First-principles data

1. W2ZrMoTe8 (space group Pm): r2SCAN+D3(BJ)+SOC (remark: doubtful: it includes the strain energy of another functional's geometry) enthalpy of mixing ΔH$_{mix}$ from the Pmn21 end members WMoTe$_4$ and WZrTe$_4$ 11.89 meV atom⁻¹